First-principles data

* ordered Ge0.5Si2.5N4 (space group Pm, #6): HSE03 theoretical E_gap 5.20 eV